DFT results

Task: estimate the r²SCAN result for PdPt2As2 (space group R-3m) (on the lattice of PdPt2Sb2).
Answer: density of states within about 0.2 eV of the Fermi level 0.428 states/eV per atom

Q: What does GGA-PBEsol give for the Mo-Pd compound Mo₈Pd (space group I4/mmm, no. 139)?
A: The density of states within about 0.2 eV of the Fermi level is 0.962 states/eV per atom, the shear modulus (Hill average) is 81.88 GPa, the Young's modulus (Hill average) is 222.5 GPa, the elastic constant C11 is 353.9 GPa, the elastic constant C12 is 233.0 GPa and the elastic constant C13 is 190.9 GPa.